Simulation summary

According to r2SCAN molecular dynamics, the recoil ejection of SiBr from the surface of clean Si(100)-p(2×2) buckled-dimer surface after addition of 3.4 HBr per nm² (1.18 nm² cell, 0 K, one simulation of a 19.03 eV kick along the outward normal to the whole SiBr unit, which is anchored by 3 Si-Si bonds and whose Si sits 2.07 Å below the top atom) has a maximum substrate atom displacement at the moment of SiBr escape of 0.95 Å.